Calculated properties

Q: What does LDA give for the Sc-Pd-Au-Ag compound ScPdAuAg in No. 119?
A: The average DOS within approximately ±0.2 eV of the Fermi level is 0.413 states/eV per atom and the ⟨vF⟩ is 4.862 10⁵ m/s.

Q: What does r2SCAN+SOC give for substitutional I on the Te site in barium silver telluride (BaAg3Te3) in No. 148 (site fraction 1/12)?
A: The average DOS within approximately ±0.4 eV of the Fermi level is 0.448 states/eV per atom.

Q: What does GAM give for neutral antisite Y on the Zn sublattice in yttrium iron zinc carbide (Y2FeZnC) in No. 123 (simulation box of 30 atoms)?
A: The average DOS within approximately ±0.4 eV of the Fermi level is 0.689 states/eV per atom, the spin polarization near EF is -15.59 % and the maximum local spin moment is 1.058 Bohr magnetons.

Q: What does optB88-vdW give for the neutral Ge self-interstitial in SrRu2GeP in No. 107 (vs. pure elements, 25 atoms/cell) (remark: doubtful: it includes the strain energy of another functional's geometry)?
A: The defect formation energy is 3.5 eV.

Task: estimate the PBEsol result for substitutional Sc on the Co site in β-CoGa (site fraction 1/16).
Answer: unit-cell edge length a 2.872 Å, average distance from the dopant site to its 8 nearest neighbors 2.624 Å and relative variation of the volume per atom 3.388 %

Task: estimate the PBEsol result for the (0001) surface of Fe-Co compound FeCo4 in No. 164 (20.2 Å thick).
Answer: work function 5.1 eV

Task: estimate the AM05 result for substitutional Au on the Mg site in Mg-Y-Cu compound MgYCu in No. 57 (site fraction 1/8) (remark: doubtful: it includes the strain energy of another functional's geometry).
Answer: substitution energy -1.3 eV

Task: estimate the PBEsol result for vanadium tungsten nitride (VW3N4) in No. 44.
Answer: cell volume per atom 10 Å³ per atom